r2SCAN+rVV10 predicts that a Ta atom (bonded to 5 N, and to N of the surface) of intact adsorbed Ta(NMe2)5 on clean β-Si3N4(0001) slab (coverage 0.67 × 10¹⁴ cm⁻²) (remark: the surface is metastable, as it has a lower form; at best metastable, as a reacted form is lower) has a shortest Ta–N bond length of 2.02 angstrom, a longest Ta–N bond length of 2.38 angstrom, a Ta–N bond length to the surface of 2.19 angstrom and a height above the topmost non-hydrogen atom of the adsorbate-free surface of 2.1 angstrom.